When the thermal Co(iPr-amd)2/N2O ALD process for Co on Co(0001) (doses: 10 Pa for 2 s then 100 Pa for 10 s, with 5 s purges, iPr-amd: N,N'-diisopropylacetamidinate) is calculated with a mean-field microkinetic model on rev-vdW-DF2 (worse than guessing on published processes) (remark: this model missed its lab check; may miss an oxide, with no Hubbard U; the precursor already loosens a ligand as it lands; the model has no sink for the precursor's carbon, so any that stays limits growth; saturation is unsure, as dense layers rebuild the surface; self-limited growth), the net growth per cycle (GPC) of Co at 300 °C is 1.1 atoms/nm² and the net growth per cycle (GPC) of Co at 400 °C is 1.3 atoms/nm².